We ran r2SCAN on K$_2$In$_2$Te$_3$ (space group C2/m, #12) and found that its r2SCAN electronic dielectric constant is 6.01.

We ran r²SCAN+U on K2Cu3Ge5O14 (space group P-1) and found that its MFP above which phonons contribute half of κ$_L$ at 300 K from the Boltzmann transport equation with r²SCAN+U is 18.7 nm and its Γ$_{4ph}$/Γ$_{total}$ of heat-carrying phonons at 300 K (r2SCAN+U, BTE) is 18.5 %.

We ran r2SCAN on Cd$_3$Te$_2$Se (space group Cc, #9) and found that its formation energy per atom is -0.63 eV atom⁻¹.

When Ho$_3$VO$_6$ (space group R$\bar{3}$, #148) is calculated with r²SCAN+U with the gap of HSE06, with independent particles, the thin-film extinction coefficient (k) at λ = 193 nm is 0.16 and the optical constant n of the film at a wavelength of 193 nm is 2.30.

When Fe$_3$Ni$_{13}$ (space group P$\bar{6}$m2, #187) is calculated with r²SCAN, with independent particles, the thin-film extinction coefficient (k) at λ = 193 nm is 1.70, the optical constant n of the film at a wavelength of 193 nm is 1.45 and the thickness for OD 3 at 193 nm is 64 nm.

We ran derived from AMSET without the carriers' screening of phonons (r²SCAN's bands fitted to HSE06's, with spin-orbit coupling), and from the phonons' Boltzmann equation (r²SCAN) on MgCdSe$_2$ (space group P$\bar{4}$m2, #115) and found that its n-type zT_max at 900 K with κ$_{lat}$ extrapolated from 300 K is 0.166.

We ran HSE06 on SrSc$_2$O$_4$ (strontium scandate) (space group Cmcm, #63) and found that its theoretical band gap is 4.47 eV.

When AlSb (space group F-43m) is calculated with r2SCAN, the electron-phonon coupling strength calculated with r2SCAN at a hole concentration of 0.05 per atom is 0.254, the ω$_{log}$ (r2SCAN, 0.05 holes/atom) is 16.3 meV, the superconducting critical temperature T$_c$ at a hole doping of 0.05 per atom (anisotropic theory, r2SCAN) is 0.0 K and the r2SCAN-calculated critical temperature for superconductivity at a hole doping level of 0.05 per atom is 0.0 K.